First-principles data

HCO(ad) on an Ir(111) slab preloaded with 1.9 acac ligands per nm², 1.61 nm² cell, acac: acetylacetonate | rev-vdW-DF2 | q_ads (Bader) -0.31 e | change in surface work function after adsorption -0.03 eV | highest-frequency harmonic mode of the adsorbate 2880 1/cm
hexagonal lanthanum oxide, Co_La, charge +2, spin 3, about Cs symmetry, nucleus: La with 7 O at 2.32 to 2.77 Å, 3.38 Å from the atom with the most spin, mean of 2 alike | r2SCAN on HSE06 geometries (remark: hardly checked against measurements for such a metal; a lower, rearranged state exists; the isotropic part lacks core polarization) | ¹³⁹La isotropic hyperfine coupling constant 5.53 MHz | b(¹³⁹La) (A∥ = a_iso + 2b) 1.88 MHz